Simulation summary

DD-PBE0 on HSE06 geometries run on wurtzite AlN [P63mc], vacancy–zirconium defect pair (V_Al–Zr_Al), charge -1, spin 1/2, about C1 symmetry, nucleus: Al with 4 N at 1.87 to 1.89 Å, 1.87 Å from the atom with the most spin (remark: the isotropic part lacks core polarization) finished: isotropic ²⁷Al HFCC = -29.3 MHz, b(²⁷Al) = (A_∥ − A_iso)/2 = 1.33 MHz
PBEsol on HSE06 geometries run on α-Al2O3, copper–gallium defect pair (Cu_i–Ga_Al), charge 0, spin 1/2, about C3 symmetry, nucleus: Al with 6 O at 1.84 to 1.99 Å, 3.35 Å from the atom with the most spin, mean of 3 alike (remark: this charge is never the stable one; the isotropic part lacks core polarization) finished: isotropic ²⁷Al HFCC = 7.85 MHz, b(²⁷Al) = (A_∥ − A_iso)/2 = 0.33 MHz